Computed values

| compound | symmetry | functional | remark | result |
|---|---|---|---|---|
| BaBi2Sb | C2/m, monoclinic | r²SCAN+rVV10 | - | Im ε_inter at ħω = 3 eV 11; Im ε_inter at ħω = 5 eV 6.0 |
| Sc4InSe6 | Cmcm | r2SCAN | - | D(E_F) 0.28 per eV per atom |
| Bi4NbTi4 | I4/m, tetragonal | r2SCAN | metallic, and in good metals electrons carry most of the heat | Pugh's ratio B/G 2.96; longitudinal sound velocity 3.16 km s⁻¹; sound velocity v_T (shear mode) 1.52 km s⁻¹; v_m 1.71 km s⁻¹; Debye temperature T_D 178 K; minimal lattice thermal conductivity (k_min) 0.42 W/m-K |
| NaOSbSr2 | P4/mmm, tetragonal | r²SCAN+rVV10 shifted to the HSE06 gap | - | calculated absorption onset energy minus bandgap 0.08 eV; photon energy at which the direct absorption coefficient reaches 10 μm⁻¹ 2.44 eV; absorption coefficient at 589 nm from direct transitions 7.4 per μm; limiting efficiency of a 0.5-micrometre-thick solar cell based on the direct absorption spectrum 28.5 % |
| CaLa4Te5 | I4/mmm, tetragonal | r²SCAN+rVV10 | - | minimum calcium–tellurium bond distance d_min 3.14 Å; minimum lanthanum–tellurium bond distance d_min 3.22 Å |
| Mg2NiP | Amm2, orthorhombic | r2SCAN | - | elastic stiffness constant C44 32.8 GPa; elastic stiffness constant C55 55.0 GPa; elastic stiffness constant C66 46.7 GPa |
| Sc3Pt3CuGe2 | P-62m | r2SCAN | metallic, and in good metals electrons carry most of the heat | Pugh's ratio B/G 2.24; longitudinal sound velocity 4.90 km s⁻¹; sound velocity v_T (shear mode) 2.59 km s⁻¹; v_m 2.90 km s⁻¹; Debye temperature T_D 338 K; minimal lattice thermal conductivity (k_min) 0.86 W/m-K |
| C14H13AgN2O10 | P-1, triclinic | r²SCAN+rVV10 | - | minimum oxygen–hydrogen bond distance d_min 0.97 Å; minimum carbon–hydrogen bond distance d_min 1.08 Å; minimum carbon–oxygen bond distance d_min 1.22 Å; minimum carbon–nitrogen bond distance d_min 1.34 Å; minimum silver–nitrogen bond distance d_min 2.30 Å |